Simulation summary

r2SCAN predicts that Zr2AgAu2 in P4/mbm has an enthalpy of formation of -0.41 eV per atom.